DFT results

Q: What does rev-vdW-DF2 give for the band of the Si-O stretch of OH bonded to Si (mixed with the motion of the slab's own bonds; the lower in wavenumber of 2 such; one mode per cell) at the reacting site after the step O-SiMe3* + ZrCl4 → O-ZrCl3* + SiMe3Cl (earlier: SiMe3(NMe2) binds at O-H and loses NMe2 as HNMe2) on alpha-cristobalite SiO2 (101) surface carrying 4.9 × 10¹⁴ single silanols/cm² (simulation cell of 1.6 nm²) (remark: such values missed their lab check in r2SCAN+rVV10; the product may have lower forms)?
A: The harmonic vibrational frequency is 904 cm⁻¹.